With G0W0 with the Bethe-Salpeter equation (from r2SCAN), we obtain for BeAl2SiN4 [Pmn21] a calculated G0W0+BSE optical gap of 6.83 eV, an energy of the lowest-lying direct excitonic state at the G₀W₀+BSE level of 6.87 eV and a calculated electron–hole binding energy counted in the optical gap E_opt of 0.42 eV.